## YLuTa2O8 (yttrium lutetium tantalum oxide) in No. 5
GGA-PBE results
heat of formation: -3.29 eV/atom

## alpha-Bi2SeO5, under uniaxial strain of +0.5% in the [001] direction
optB88-vdW results
computed lowest direct band-gap energy E_dir: 2.844 eV

## BST50 in No. 38, under uniaxial strain of -1.5% in the [001] direction
PET-OMAD-S+D3(BJ) (machine-learned potential) results
remark: doubtful
cell volume per atom: 11.8 Å³ per atom

## Ba4Zr3SnO12 (barium zirconium tin oxide) in No. 123, (001) biaxial strain, ε = +1%
rigid-ion Morse (force field) results
energy relative to the unstrained structure: 3.436 meV atom⁻¹
average of the two in-plane principal stresses (tension taken as positive): 3.676 GPa